{"formula": "In₃NP₂", "sg": "P6₃mc", "xc": "LDA", "remark": "doubtful: it includes the strain energy of another functional's geometry", "formation energy from the elements [eV atom⁻¹]": -0.1}
{"formula": "Ca₃CoC₄", "sg": "C2/m", "case": "-0.5% isotropic strain within the (100) plane", "xc": "PBEsol", "softest optical mode frequency at q = 0 (negative if unstable) [cm-1]": 82.24}